NaLiMgSe2 (P3m1, no. 156)
functional: HSE06
calculated energy band gap: 3.13 eV